Computed values

compound & case & functional & remark & result \\
\hline
CH3CHCH2 adsorbed on Si-terminated IrSi(011) (axes b < a < c) precovered with 15.3 Si per nm² & 1.57 nm² cell & rev-vdW-DF2 & the surface itself rearranges; the layer is metastable & net charge of the adsorbed species by Bader analysis -1.21 e; adsorption-induced work function change -0.29 eV; maximum harmonic vibrational wavenumber of the adsorbate 2992 1/cm \\
SiHCl3 adsorbed on Ge(100)-(2×1), with one OH and one H on each dimer, and every OH on the same side of the row & coverage 0.78 per nm², intact & r2SCAN+rVV10 & at best metastable, as a reacted form is lower in r2SCAN+rVV10 & net charge of the adsorbed species by Bader partitioning -0.02 e; adsorption-induced vacuum level shift 0.65 eV \\
adsorbed SiH₂I on Si-terminated Mo₃Si(110) carrying 8.9 pre-adsorbed Cl per nm² & 1.35 nm² cell & rev-vdW-DF2 & the layer rearranges into a higher form than its reference, and a lower one may exist & net charge of the adsorbed species by Bader analysis 0.07 e; adsorption-induced work function change -0.25 eV; maximum harmonic vibrational wavenumber of the adsorbate 2194 1/cm \\
CH₃CH(CH₂)NCHCH* on NiSi(010) (Ni/Si termination, cell with b < a < c) & - & rev-vdW-DF2 & - & net charge of the adsorbed species by Bader analysis -1.94 e; ΔΦ_ads at an area of 1.16 nm² per adsorbate -0.82 eV; maximum harmonic vibrational wavenumber of the adsorbate 3045 1/cm \\
atomic O adsorbed on Rh(111) precovered with 3.0 PF3 per nm² & 1.01 nm² cell & rev-vdW-DF2 & - & net charge of the adsorbed species by Bader analysis -0.73 e; adsorption-induced work function change 0.06 eV; maximum harmonic vibrational wavenumber of the adsorbate 493 1/cm \\
CoCl adsorbed on Co/Si-terminated CoSi(100) precovered with 5.1 I per nm² & 1.17 nm² cell & rev-vdW-DF2 & the search may have missed a lower arrangement of the layer & net charge of the adsorbed species by Bader analysis -0.47 e; adsorption-induced work function change -0.11 eV; maximum harmonic vibrational wavenumber of the adsorbate 270 1/cm \\
cyclo[C(CH)CCCCH(O)] adsorbed on Ir(100) & - & rev-vdW-DF2 & - & net charge of the adsorbed species by Bader analysis -1.30 e; ΔΦ_ads at an area of 1.19 nm² per adsorbate -0.47 eV; maximum harmonic vibrational wavenumber of the adsorbate 3002 1/cm \\
CH3CH2O adsorbed on Ru(0001) precovered with 5.9 CH3 per nm² & 1.02 nm² cell & rev-vdW-DF2 & - & net charge of the adsorbed species by Bader analysis -0.50 e; adsorption-induced work function change 0.03 eV; maximum harmonic vibrational wavenumber of the adsorbate 3017 1/cm \\
pyridine adsorbed on bare Si(111), with adatoms and rest atoms (2×2) & coverage 0.65 per nm², intact & r2SCAN+rVV10 & some Bader basins are ill defined & net charge of the adsorbed species by Bader partitioning -1.21 e \\
H* on Al/Co-terminated CoAl(110) with 3.3 N(CH₃)₂* per nm² & 0.91 nm² cell & rev-vdW-DF2 & - & net charge of the adsorbed species by Bader analysis -0.43 e; adsorption-induced work function change -0.01 eV; maximum harmonic vibrational wavenumber of the adsorbate 1138 1/cm \\
O₂ adsorbate on Cl-modified α-cristobalite SiO₂(101) (Cl: 4.9 nm⁻²) & coverage 0.61 per nm², intact & r2SCAN+rVV10 & - & net charge of the adsorbed species by Bader partitioning -0.01 e; adsorption-induced vacuum level shift -0.01 eV; unsigned net spin moment of the adsorbate by Hirshfeld population analysis 1.97 Bohr magnetons \\
RhCl(CO)2 adsorbed on Si-terminated MnP-type RhSi(011) (axes b < a < c) precovered with 3.8 N(CH3)2 per nm² & 1.58 nm² cell & rev-vdW-DF2 & - & net charge of the adsorbed species by Bader analysis -1.44 e; adsorption-induced work function change 0.39 eV; maximum harmonic vibrational wavenumber of the adsorbate 1786 1/cm \\